Computed values

When MgCd3Te4 (Pmm2) (+1.2% shear strain between [001] and [010]) is calculated with HSE06 (remark: without LO-TO splitting), the top optical phonon is 251 cm-1.
When Zn$_3$Al (R$\bar{3}$m, no. 166) is calculated with PBEsol, the lowest optical phonon at the zone centre (negative if imaginary) is 73.28 cm⁻¹, the resistivity from phonons at 300 K (in the basal plane) is 5.083 μΩ cm, the resistivity from phonons at 300 K (along c) is 5.734 μΩ cm, the electron-phonon coupling constant λ is 0.458 and the electrons' mean free path at 300 K is 13.82 nm.